Simulation summary

crystal	space group	system	functional	density of states within about 0.2 eV of the Fermi energy [states/eV per atom]
LaRu2	Fd-3m	on the lattice of LaCo2	HSE06	0.640